We ran DFT-HSE06 on MgPbSn4Se5S (space group Pm) (remark: doubtful: it includes the strain energy of another functional's geometry) and found that its ΔE_mix vs. P2/m MgPbSn4Se6 and P2/m MgPbSn4S6 is -4.311 meV per atom.